DFT results

[HSE06] Sr2Zn4GeSi3 in P-4m2, No. 115, point defect In_{Si} (4-fold site), 1 in 12 (remark: doubtful): density of states within about 0.4 eV of the Fermi level = 0.152 states/eV per atom
[r2SCAN] MnCr2TeO8 in Cmmm, No. 65, neutral point defect V_{O} (next to 2 Cr and 1 Mn), 24-atom cell (remark: not the ground state): density of states within about 0.4 eV of the Fermi level = 0.231 states/eV per atom, spin polarisation near the Fermi level = 54.14 %, net spin moment of the cell = 17.45 μB, largest spin moment on one atom = 3.262 μB
[HSE06] TiRh3 in Pm-3m: density of states within about 0.4 eV of the Fermi level = 0.597 states/eV per atom
[PBEsol] Sc4SiS3 in I4/mmm, No. 139: density of states within about 0.4 eV of the Fermi level = 0.364 states/eV per atom
[HSE06] La4InCl5 in C2/m, neutral La vacancy (next to 5 Cl and 1 In), 30-atom cell: density of states within about 0.4 eV of the Fermi level = 0.366 states/eV per atom
[r2SCAN+D3(BJ)-ATM+SOC] ScHfMo4 in F-43m, No. 216: density of states within about 0.4 eV of the Fermi level = 0.780 states/eV per atom
[HSE06] RuCo2PtAl4 in C2/m, No. 12: density of states within about 0.4 eV of the Fermi level = 0.222 states/eV per atom
[r2SCAN-L] Ir3Co11 in P-6m2, No. 187: density of states within about 0.4 eV of the Fermi level = 1.039 states/eV per atom, spin polarisation near the Fermi level = -35.00 %, largest spin moment on one atom = 1.733 μB
[PBEsol] Sc3VRu4 in R-3m, No. 166, point defect Ti_{V}, 1 in 4: density of states within about 0.4 eV of the Fermi level = 0.672 states/eV per atom
[r2SCAN] Ni15Sn4Sb in P4/mmm, No. 123, point defect Bi_{Sn} (site 1 of 2), 12.5% Bi (remark: doubtful: the average over energy may be far from the value at the Fermi level itself, and can even change the other way): density of states within about 0.4 eV of the Fermi level = 0.618 states/eV per atom
[r2SCAN] CrRu3 in P6_3/mmc, No. 194: density of states within about 0.4 eV of the Fermi level = 1.042 states/eV per atom, shear modulus (Hill average) = 171.3 GPa, Young's modulus (Hill average) = 436.1 GPa, elastic constant C11 = 535.1 GPa, elastic constant C12 = 205.1 GPa, elastic constant C13 = 200.6 GPa
[AM05] Sr3Ga2As4 in C2/m, No. 12, point defect Zn_{Ga}, 1 in 6: density of states within about 0.4 eV of the Fermi level = 0.242 states/eV per atom
[r2SCAN] Ti3WZn2 in P4/mmm, Au substituting for Zn, 1 in 8: density of states within about 0.4 eV of the Fermi level = 0.839 states/eV per atom
[SCAN] TiV2 in Fd-3m, No. 227, point defect W_{Ti}, 1 in 8: density of states within about 0.4 eV of the Fermi level = 1.954 states/eV per atom
[HSE06] niobium(II) sulfide in P-6m2, No. 187, point defect Fe_{Nb}, 12.5% Fe: density of states within about 0.4 eV of the Fermi level = 0.430 states/eV per atom, spin polarisation near the Fermi level = -4.84 %, net spin moment of the cell = 3.665 μB, largest spin moment on one atom = 3.290 μB
[PBEsol] MnFeSi2 in P2_1, No. 4: density of states within about 0.4 eV of the Fermi level = 0.841 states/eV per atom, spin polarisation near the Fermi level = -15.21 %, largest spin moment on one atom = 0.654 μB